DFT results

r2SCAN+D3(BJ) predicts that V_Y⁰ (site 1 of 2) in Y2ZnGa3 (space group No. 156) (24 atoms per supercell, pure elements as reference) has a defect formation enthalpy ΔHf of 2.75 eV.